{"formula": "AgAuSc", "case": "film, in (110) orientation,, about 7 Å thick, with Cd for the outermost Ag", "xc": "HSE06", "density of states N(E) averaged over approximately E_F ± 0.2 eV [states/eV per atom]": 0.382}
{"formula": "In2Rh", "sg": "I4/mcm", "case": "(101) slab, 10.7 Å film", "xc": "r²SCAN", "remark": "doubtful", "density of states N(E) averaged over approximately E_F ± 0.2 eV [states/eV per atom]": 0.392}
{"formula": "GaMg4Sn", "case": "film, in (101) orientation,, about 11 Å thick ({111} on the underlying cubic axes)", "xc": "HSE06", "remark": "doubtful", "density of states N(E) averaged over approximately E_F ± 0.2 eV [states/eV per atom]": 0.423}
{"formula": "N2TiZr2", "sg": "C2/m", "xc": "r2SCAN+D3(BJ)", "density of states N(E) averaged over approximately E_F ± 0.2 eV [states/eV per atom]": 0.388}
{"formula": "Co2Hf3Si4", "sg": "C2/m", "case": "(110) slab, 7.1 Å film", "xc": "r²SCAN", "density of states N(E) averaged over approximately E_F ± 0.2 eV [states/eV per atom]": 0.615}
{"formula": "Ir8W", "sg": "I4/mmm", "xc": "HISS", "density of states N(E) averaged over approximately E_F ± 0.2 eV [states/eV per atom]": 0.527}
{"formula": "Ag5PdSn2", "sg": "P3m1", "case": "(11-20) slab, 6.1 Å film", "xc": "HSE06", "density of states N(E) averaged over approximately E_F ± 0.2 eV [states/eV per atom]": 0.242}
{"formula": "Ag3Pd", "case": "film, in (100) orientation,, about 12 Å thick ({0001} on the underlying hexagonal axes), with Au for the outermost Ag", "xc": "HSE06", "density of states N(E) averaged over approximately E_F ± 0.2 eV [states/eV per atom]": 0.206}